DFT results

Within HSE06 with spin-orbit coupling, ZnBe3Te4 (space group P63mc) is found to have a ΔEg (smallest vertical gap minus band gap, HSE06 with SOC) of 0.00 eV and an Eg(HSE06) − Eg(HSE06+SOC) of 0.32 eV.
tetragonal MgNa2SbBr (space group P4/nmm, No. 129) was studied in HSE06 with spin-orbit coupling, where its ΔEg (smallest vertical gap minus band gap, HSE06 with SOC) equals 0.02 eV and its Eg(HSE06) − Eg(HSE06+SOC) equals 0.17 eV.